Simulation summary

crystal, space group, system, theory, result, observed
cubic perovskite TiSrO₃, -, -, HSE, a-axis lattice constant 3.898 angstrom; theoretical density 5.145 g/cm3; mean NN distance 2.110 angstrom; shortest bond length from Sr to its first coordination sphere 2.756 angstrom; longest Sr–X distance (X = first-shell neighbor) 2.756 angstrom, "a = 3.905 Å (perovskite, 298 K), density = 5.13 g/cm³ (synthetic)"
Sn2SiGe2, R3m, +1.2% biaxial strain in the (0001) plane, r²SCAN, a-axis lattice constant 4.280 angstrom; length of lattice vector c 51.93 angstrom; theoretical density 4.967 g/cm3; mean NN distance 2.549 angstrom; shortest bond length from Si to its first coordination sphere 2.402 angstrom; longest Si–X distance (X = first-shell neighbor) 2.616 angstrom, -
PtTbC₂, Amm2, -, GGA-PBEsol, a-axis lattice constant 3.593 angstrom; cell length b 4.692 angstrom; length of lattice vector c 6.431 angstrom; theoretical density 11.58 g/cm3; mean NN distance 1.883 angstrom; shortest bond length from C to its first coordination sphere 1.373 angstrom, -
In₄B₃P₃As₄, R3m, P = 4.5 GPa, r²SCAN, a-axis lattice constant 3.768 angstrom; length of lattice vector c 67.53 angstrom; theoretical density 5.306 g/cm3; mean NN distance 2.215 angstrom; mean B-site bond distance (CN = 4) 2.191 angstrom, -